First-principles data

Measurements on unstrained Mn3Ge (hexagonal, P63/mmc) find an ordered moment of 2 μB (for Mn, neutron diffraction). With DFT-PBEsol, we obtain for hexagonal Mn3Ge in P63/mmc (+2.4% biaxial strain in the (11-20) plane) a DOS within ~0.2 eV of E_F of 1.206 states/eV per atom, a spin polarisation in the vicinity of the Fermi level of 37.50 %, a maximum spin magnetic moment on a single atom of 1.568 Bohr magnetons, an E_strained − E_unstrained of 13.54 meV atom⁻¹ and a half-trace of the in-plane stress tensor (compression negative) of 8.207 GPa. With r2SCAN+rVV10, we obtain for MgNi2Al in P4/mmm (+0.75% uniaxial strain along [110]) a DOS within ~0.2 eV of E_F of 0.534 states/eV per atom, a mean Fermi speed of 4.872 10⁵ m/s, an E_strained − E_unstrained of 0.209 meV atom⁻¹ and a uniaxial stress (tension positive) of 1.219 GPa.